Calculated properties

Task: estimate the GFN1-xTB (tight binding) result for Si2C3 in No. 74.
Answer: density of states within about 0.2 eV of the Fermi level 0.198 states/eV per atom

Task: estimate the PBEsol result for Sr2Cu3O5 in No. 71 (-2.25% biaxial strain in the (001) plane).
Answer: density of states within about 0.2 eV of the Fermi level 0.467 states/eV per atom and mean in-plane stress, positive in tension -5.010 GPa

Task: estimate the WC result for Mo2Ag2CoAl3 in No. 99.
Answer: density of states within about 0.2 eV of the Fermi level 0.690 states/eV per atom, spin polarisation near the Fermi level -10.89 % and largest spin moment on one atom 1.473 μB

Task: estimate the PBEsol result for MoAu3Ni in No. 15.
Answer: density of states within about 0.2 eV of the Fermi level 0.860 states/eV per atom

Task: estimate the MS-B86bl result for VMoNbS6 in Cm.
Answer: density of states within about 0.2 eV of the Fermi level 0.342 states/eV per atom

Q: What does vdW-DF-cx give for Ag3SH2 in No. 71 (remark: doubtful: it relaxed to a cell whose proportions differ from the given one's by over 8%)?
A: The density of states within about 0.2 eV of the Fermi level is 0.177 states/eV per atom.

Q: What does rMS-RPBEl give for Y2Pt2In in No. 127 (remark: doubtful)?
A: The density of states within about 0.2 eV of the Fermi level is 0.553 states/eV per atom.

Task: estimate the PBEsol result for CuAsSe4 in No. 12 (+5.4% shear strain between [100] and [010]).
Answer: density of states within about 0.2 eV of the Fermi level 0.522 states/eV per atom, energy relative to the unstrained cell 2.616 meV/atom and shear stress 0.811 GPa

Task: estimate the PBEsol result for Ni2AgSn in No. 40.
Answer: density of states within about 0.2 eV of the Fermi level 0.637 states/eV per atom

Q: What does WC give for Fe3CoAl4 in No. 123?
A: The density of states within about 0.2 eV of the Fermi level is 0.874 states/eV per atom, the spin polarisation near the Fermi level is -67.75 % and the largest spin moment on one atom is 0.747 μB.

Task: estimate the PBEsol result for Fe3Co2Zn3 in No. 160 (at 3 GPa).
Answer: density of states within about 0.2 eV of the Fermi level 0.862 states/eV per atom, spin polarisation near the Fermi level -55.82 % and largest spin moment on one atom 2.442 μB

Q: What does MS-B86bl give for CsCl-type RhIn in Pm-3m (+1.5% uniaxial strain along [111])?
A: The density of states within about 0.2 eV of the Fermi level is 0.606 states/eV per atom, the mean Fermi velocity is 3.699 10⁵ m/s, the energy relative to the unstrained cell is 2.046 meV/atom and the uniaxial stress, positive in tension is 2.867 GPa.

Task: estimate the r2SCAN+SOC result for Zr4BN3 in No. 221 (at 4 GPa).
Answer: density of states within about 0.2 eV of the Fermi level 0.296 states/eV per atom

Q: What does r2SCAN give for Mg3GaSn4 in Pmmm (+1% biaxial strain in the (001) plane, other dimensions held)?
A: The density of states within about 0.2 eV of the Fermi level is 0.406 states/eV per atom.

Task: estimate the r2SCAN result for Zr5Se3S in No. 8.
Answer: density of states within about 0.2 eV of the Fermi level 0.625 states/eV per atom

Task: estimate the vdW-DF2 result for Ba2LaCoO6 in No. 225 (+2% biaxial strain in the (001) plane, other dimensions held).
Answer: density of states within about 0.2 eV of the Fermi level 0.583 states/eV per atom, spin polarisation near the Fermi level -99.54 % and largest spin moment on one atom 1.288 μB

Q: What does r2SCAN give for Au4AgAl in C2/m?
A: The density of states within about 0.2 eV of the Fermi level is 0.284 states/eV per atom.

Task: estimate the HSE06 result for NbPt2 in Fd-3m.
Answer: density of states within about 0.2 eV of the Fermi level 1.042 states/eV per atom, shear modulus (Hill average) 118.8 GPa, Young's modulus (Hill average) 310.4 GPa, elastic constant C11 376.6 GPa, elastic constant C12 213.5 GPa and elastic constant C44 152.7 GPa

Task: estimate the PBEsol result for Nb4V2Mo3 in No. 164.
Answer: density of states within about 0.2 eV of the Fermi level 1.001 states/eV per atom

Task: estimate the MS-PBEl result for Y3TiO in No. 221.
Answer: density of states within about 0.2 eV of the Fermi level 0.895 states/eV per atom, spin polarisation near the Fermi level -17.99 % and largest spin moment on one atom 1.386 μB

Task: estimate the PBEsol result for W4IrPt3 in Fmm2 (+0.8% uniaxial strain along [010]).
Answer: density of states within about 0.2 eV of the Fermi level 0.568 states/eV per atom, energy relative to the unstrained cell 1.740 meV/atom and uniaxial stress, positive in tension 4.556 GPa

Q: What does r2SCAN give for Mg3Cu4Sn in I4/mmm?
A: The density of states within about 0.2 eV of the Fermi level is 0.240 states/eV per atom.

Task: estimate the HLE17 result for Zr2Cu3AgSn4 in No. 21.
Answer: density of states within about 0.2 eV of the Fermi level 0.504 states/eV per atom

Task: estimate the WC result for TaCoRu in P63/mmc.
Answer: density of states within about 0.2 eV of the Fermi level 0.674 states/eV per atom

Task: estimate the HSE06 result for MoAg in No. 51 (on the lattice of MoPt).
Answer: density of states within about 0.2 eV of the Fermi level 0.510 states/eV per atom and mean Fermi velocity 6.150 10⁵ m/s

Task: estimate the TPSS result for Nb4PbGaC2 in No. 187.
Answer: density of states within about 0.2 eV of the Fermi level 0.464 states/eV per atom

Q: What does PBEsol give for LaYNi2Ge4 in No. 38 (+1.5% biaxial strain in the (001) plane, other dimensions held)?
A: The density of states within about 0.2 eV of the Fermi level is 0.454 states/eV per atom, the energy relative to the unstrained cell is 5.290 meV/atom and the mean in-plane stress, positive in tension is 3.158 GPa.

Q: What does OFR2 give for W4Ni in No. 87 (remark: doubtful: the average over energy may be far from the value at the Fermi level itself, and can even change the other way)?
A: The density of states within about 0.2 eV of the Fermi level is 0.884 states/eV per atom.

Task: estimate the OFR2 result for brannerite-type UTi2O6 (remark: doubtful).
Answer: density of states within about 0.2 eV of the Fermi level 0.403 states/eV per atom and spin polarisation near the Fermi level 91.81 %

Q: What does PBEsol give for PtB in No. 63 (on the lattice of NiB)?
A: The density of states within about 0.2 eV of the Fermi level is 0.171 states/eV per atom and the mean Fermi velocity is 8.907 10⁵ m/s.

Task: estimate the SG4 result for Ni3Sn4 in No. 12 (remark: doubtful: the average over energy may be far from the value at the Fermi level itself, and can even change the other way).
Answer: density of states within about 0.2 eV of the Fermi level 0.410 states/eV per atom

Task: estimate the HSE06 result for Pb4Sb2S in No. 139.
Answer: density of states within about 0.2 eV of the Fermi level 0.128 states/eV per atom